Computed values

ZnO (P6₃mc), WZ, isotropic in-plane tensile strain in (101̄0), out-of-plane σ_zz = 0 / r²SCAN / d(Zn–O) of the most stretched bond at biaxial strain ε = 0% 1.982 Å / d(Zn–O) of the most stretched bond at biaxial strain ε = 0.8% 1.986 Å / d(Zn–O) of the most stretched bond at biaxial strain ε = 2% 1.994 Å / d(Zn–O) of the most stretched bond at biaxial strain ε = 4% 2.012 Å / d(Zn–O) of the most stretched bond at biaxial strain ε = 6% 2.034 Å / d(Zn–O) of the most stretched bond at biaxial strain ε = 8% 2.061 Å